Calculations on monoclinic Hf-Ti-Nb-Sn compound Hf2Ti2NbSn3 (space group C2/m) with LDA yield a volume per atom of 19.1 Å^3/atom.